First-principles data

rev-vdW-DF2 gives Ru(dmbd)(CO)3 adsorbed on Ru(0001) precovered with 0.6 dmbd per nm² (1.59 nm² cell, dmbd: 2,3-dimethylbutadiene) (remark: this method missed its lab check on clean surfaces; a ligand is bound by another atom than usual; an adsorbed state may be short-lived) a change in adsorption energy from the clean surface (positive if weaker) of 0.03 eV.
r2SCAN+rVV10//rev-vdW-DF2 gives N2H4(ads) on PhEt/Mo(110) (PhEt coverage 1.1 nm⁻²) (1.75 nm² cell, PhEt: ethylbenzene) (remark: the same calculation in rev-vdW-DF2 missed its lab check on clean surfaces; the clean surface's cell may differ in width) a change in adsorption energy from the clean surface (positive if weaker) of 0.21 eV.
optB88-vdW//rev-vdW-DF2 gives HI on I/Rh(111) at an I precoverage of 6.0 atoms/nm² (1.01 nm² surface supercell) (remark: the same calculation in rev-vdW-DF2 missed its lab check on clean surfaces; an adsorbed state may be short-lived) a change in adsorption energy from the clean surface (positive if weaker) of 0.19 eV.
r2SCAN+rVV10//rev-vdW-DF2 gives N2H4 on (111)-oriented iridium with a preadsorbed MeCp density of 1.2 × 10¹⁴ cm⁻² (1.61 nm² surface supercell) (remark: the same calculation in rev-vdW-DF2 missed its lab check on clean surfaces; the clean surface's cell may differ in width) a change in adsorption energy from the clean surface (positive if weaker) of 0.36 eV.